Calculated properties

Calculations on a neutral Co vacancy in CoCuAl6 (Pmmm) (32-atom cell) with DFT (r2SCAN) yield an average DOS within approximately ±0.4 eV of the Fermi level of 0.404 states/eV per atom.